[PET-OMat-S (machine-learned potential)] cubic ordered Mg0.75Zn0.25Se (P-43m, cubic): aggregate compressional wave velocity VP = 4.463 km/s, transverse sound velocity vt of the polycrystalline aggregate = 2.269 km/s, ΘD (elastic) = 255.1 K
[AM05] cubic Ni4PdCr (F-43m, cubic) (remark: not the ground state): magnetic moment per atom = 0.30 μB per atom
[rMS-RPBEl] tetragonal Sc2Se (I4/mmm, tetragonal): volume = 20.0 Å3/atom
[DFT-HSE06] monoclinic thallium iodide (P2_1/m, monoclinic): calculated energy band gap = 2.65 eV [lab value: TlI (Cmcm): band gap = 2.8 eV]